Computed values

formula  space group  functional  R(450 nm) [%]  R(550 nm) [%]  R(633 nm) [%]  R(650 nm) [%]
Rh6NiV  I4/mmm, no. 139  DFT (r2SCAN)  75  76  77  77
Hf6Zn6O  Fd-3m  DFT (r2SCAN)  51  51  53  52
TaTi3Sr4O12  Im-3m, no. 229  r2SCAN+U  13  11  9  9
Au2Mg4Ca  P4_2/mnm, no. 136  DFT (r2SCAN)  76  78  78  79
AuHf2C  P6_3/mmc, no. 194  DFT (r2SCAN)  41  40  51  51
Sr2Ir2Zn3  C2/m  DFT (r2SCAN)  46  54  56  56
Sn4CuNiSr2  Amm2, no. 38  DFT (r2SCAN)  48  45  44  45
Nb2Ni3Cu  P63/mmc  DFT (r2SCAN)  57  63  67  67